{"compound": "corundum (Al2O3)", "system": "(La_Al + Mg_Al) complex, charge 0, spin 1/2, about C1 symmetry, nucleus: O with 2 Al at 1.87 to 1.92 Å, 1 Mg at 2.00 Å, 1 O at 2.12 Å and 1 La at 2.18 Å, 2.12 Å from the atom with the most spin", "method": "r2SCAN on HSE06 geometries", "remark": "in a test radical the isotropic part was over 25% off the all-electron value", "¹⁷O isotropic hyperfine coupling constant [MHz]": -86.2, "¹⁷O dipolar hyperfine coupling T (A∥ = a_iso + 2T) [MHz]": -65.5}
{"compound": "o-HfO2", "space_group": "Pca2_1", "system": "(Al_Hf + F_O) complex, charge +1, spin 1/2, on the O site with 3 Hf at a mean 2.10 Å, about C1 symmetry, nucleus: O with 1 Al at 1.98 Å, 2 Hf at 2.08 to 2.25 Å and 1 O at 2.26 Å, 2.26 Å from the atom with the most spin", "method": "r2SCAN on HSE06 geometries", "remark": "a lower, rearranged state exists; the electron may be partly the host's own; in a test radical the isotropic part was over 25% off the all-electron value", "¹⁷O isotropic hyperfine coupling constant [MHz]": -67.5, "¹⁷O dipolar hyperfine coupling T (A∥ = a_iso + 2T) [MHz]": -49.3}
{"compound": "alpha-quartz GeO2", "space_group": "P3121", "system": "Hf on Ge's site next to N on O's site, charge +1, spin 1, about C1 symmetry, nucleus: O with 1 Ge at 1.74 Å and 1 Hf at 1.92 Å, 2.76 Å from the atom with the most spin", "method": "DD-PBE0 on HSE06 geometries", "¹⁷O isotropic hyperfine coupling constant [MHz]": -6.25, "¹⁷O dipolar hyperfine coupling T (A∥ = a_iso + 2T) [MHz]": -2.96, "¹⁷O quadrupolar coupling constant CQ [MHz]": -4.94, "net unpaired spin inside the atomic Voronoi polyhedron [electrons]": 0.033}
{"compound": "α-quartz SiO2", "space_group": "P3_221", "system": "(Ge_Si + S_O) complex, charge -1, spin 1/2, about C1 symmetry, nucleus: O with 2 Si at 1.60 to 1.62 Å, 4.24 Å from the atom with the most spin", "method": "DD-PBE0 on HSE06 geometries", "remark": "a lower, rearranged state exists", "¹⁷O isotropic hyperfine coupling constant [MHz]": -5.80, "¹⁷O dipolar hyperfine coupling T (A∥ = a_iso + 2T) [MHz]": -1.02, "¹⁷O quadrupolar coupling constant CQ [MHz]": -5.10, "net unpaired spin inside the atomic Voronoi polyhedron [electrons]": 0.006}
{"compound": "HfZrO4", "space_group": "Pc", "system": "(La_Zr + Si_Hf) complex, polar orthorhombic phase, Hf and Zr in alternate (001) planes, charge 0, spin 1/2, about C1 symmetry, nucleus: O with 1 Si at 1.70 Å, 2 Zr at 2.27 to 2.41 Å and 1 Hf at 2.71 Å, 2.59 Å from the atom with the most spin", "method": "DD-PBE0 on HSE06 geometries", "remark": "a lower, rearranged state exists", "¹⁷O isotropic hyperfine coupling constant [MHz]": -3.82, "¹⁷O dipolar hyperfine coupling T (A∥ = a_iso + 2T) [MHz]": -3.73, "¹⁷O quadrupolar coupling constant CQ [MHz]": -4.05, "net unpaired spin inside the atomic Voronoi polyhedron [electrons]": 0.019}
{"compound": "monoclinic ZrO2", "space_group": "P2_1/c", "system": "Co_Zr, charge +1, spin 2, about C1 symmetry, nucleus: O with 1 Co at 1.73 Å and 2 Zr at 2.25 to 2.26 Å, 1.73 Å from the atom with the most spin", "method": "DD-PBE0 on HSE06 geometries", "remark": "a lower, rearranged state exists; the ground state is unsure", "¹⁷O isotropic hyperfine coupling constant [MHz]": -10.8, "¹⁷O dipolar hyperfine coupling T (A∥ = a_iso + 2T) [MHz]": -8.35, "¹⁷O quadrupolar coupling constant CQ [MHz]": -3.86, "net unpaired spin inside the atomic Voronoi polyhedron [electrons]": 0.356}